Computed values

| formula | space group | theory | result |
|---|---|---|---|
| trigonal MgAu6Zn2 | P-3m1 | r2SCAN meta-GGA | CIELAB lightness L* 90; CIE 1976 a* coordinate 3; CIE 1976 b* coordinate 10; chroma (C*_ab) 11 |
| triclinic C2H8ClN5O | P-1 | r2SCAN+rVV10 | effective hole mass parallel to b 2.0 m0; hole effective mass at 6 degrees from the crystallographic a direction 30 m0 |
| tetragonal TaMn3Pt12 | P4/mmm | r2SCAN meta-GGA | V/N 15.1 Å³ per atom |
| tetragonal Ca2MgCu3Sn4 | P-4m2 | r2SCAN meta-GGA | real part of the dielectric function at 633 nm 1.7; imaginary permittivity ε″ at 633 nm 14 |
| rhombohedral Y2MnSnO6 | R3 | r2SCAN+U | first-order pressure coefficient of the electronic gap -11.5 meV/GPa; calculated V(dE_g/dV) 1.51 eV; calculated direct-gap volume deformation potential a_V 1.51 eV; volume scaling exponent of the magnetic moment 0.04; bulk modulus −V(∂P/∂V) 131 GPa |
| LaAgSn2Te4 | P2/m | r2SCAN+rVV10 | V/N 31.8 Å³ per atom |
| trigonal AgCrPuO6 | P-31c | r2SCAN meta-GGA | Ag local moment -0.26 Bohr magnetons; Cr local moment 1.81 Bohr magnetons; Pu local moment 1.69 Bohr magnetons; O local moment -0.16 Bohr magnetons |
| cubic Sc6Os7Al16 | Fm-3m | r2SCAN meta-GGA | plasma frequency 2.57 eV; rms Fermi velocity ⟨v_F²⟩^(1/2) 3.17 ×10⁵ m/s; electrical resistivity times electron MFP 26.0 ×10⁻¹⁶ Ω m² |